With PBEsol, we obtain for Hf$_{2}$CS (space group R3m, no. 160) a DOS within ~0.2 eV of E$_{F}$ of 0.107 states/eV per atom, a G$_{H}$ of 137.8 GPa, an isotropic Young's modulus in the Voigt–Reuss–Hill (VRH) scheme of 332.9 GPa, a free-carrier plasma energy averaged over all directions of 1.674 eV, an ab-plane unscreened plasma frequency of 1.820 eV and a ρ × λ (directional average) of 80.71 10⁻¹⁶ Ω m². With vdW-DF3-opt2, we obtain for HfAuCd$_{2}$ intermetallic (space group F$\bar{4}$3m, no. 216) a DOS within ~0.2 eV of E$_{F}$ of 0.390 states/eV per atom, a mean magnitude of the group velocity on the Fermi surface of 6.368 10⁵ m/s, a G$_{H}$ of 28.01 GPa, an isotropic Young's modulus in the Voigt–Reuss–Hill (VRH) scheme of 77.71 GPa, a C$_{11}$ of 125.4 GPa and a C$_{12}$ of 109.5 GPa. Calculations on RuPt2 (space group Immm) with r²SCAN-L yield a DOS within ~0.2 eV of E$_{F}$ of 1.661 states/eV per atom and a mean magnitude of the group velocity on the Fermi surface of 3.233 10⁵ m/s. With OFR2, we obtain for TaCu$_{2}$In intermetallic (space group Fm$\bar{3}$m, no. 225) (in the TaOs$_{2}$In lattice) a DOS within ~0.2 eV of E$_{F}$ of 0.493 states/eV per atom and a mean magnitude of the group velocity on the Fermi surface of 3.647 10⁵ m/s. With LDA, we obtain for TaReSi (tantalum rhenium silicide) (space group P$\bar{6}$2m, no. 189) a DOS within ~0.2 eV of E$_{F}$ of 0.658 states/eV per atom. With HSE06, we obtain for CGe$_{6}$Si (space group P3m1, no. 156) a DOS within ~0.2 eV of E$_{F}$ of 0.058 states/eV per atom. With r2SCAN, we obtain for Zn$_{3}$PdAg intermetallic (space group C2/c, no. 15) (in the Ni$_{3}$PdAg lattice) a DOS within ~0.2 eV of E$_{F}$ of 0.259 states/eV per atom. Calculations on BaPt5 (space group P6/mmm) with HSEsol+SOC (remark: doubtful) yield a DOS within ~0.2 eV of E$_{F}$ of 0.472 states/eV per atom. With PBEsol, we obtain for AgIn (space group P63/mmc) a DOS within ~0.2 eV of E$_{F}$ of 0.421 states/eV per atom, a mean magnitude of the group velocity on the Fermi surface of 10.50 10⁵ m/s, a free-carrier plasma energy averaged over all directions of 8.142 eV, an ab-plane unscreened plasma frequency of 8.430 eV, a free-carrier plasma energy in the c direction of 7.534 eV and a ρ × λ (directional average) of 8.853 10⁻¹⁶ Ω m². With SCAN, we obtain for Rh$_{3}$ZnGa$_{2}$ intermetallic (space group P4/mmm, no. 123) a DOS within ~0.2 eV of E$_{F}$ of 0.207 states/eV per atom. With PBEsol, we obtain for NbNi$_{2}$Mg intermetallic (space group P4/mmm, no. 123) a DOS within ~0.2 eV of E$_{F}$ of 0.723 states/eV per atom, a mean magnitude of the group velocity on the Fermi surface of 3.246 10⁵ m/s, a G$_{H}$ of 46.34 GPa, an isotropic Young's modulus in the Voigt–Reuss–Hill (VRH) scheme of 121.5 GPa, a C$_{11}$ of 150.0 GPa and a C$_{12}$ of 99.17 GPa. With LDA, we obtain for SrRu$_{2}$Ga$_{3}$ intermetallic (space group P6/mmm, no. 191) a DOS within ~0.2 eV of E$_{F}$ of 0.799 states/eV per atom.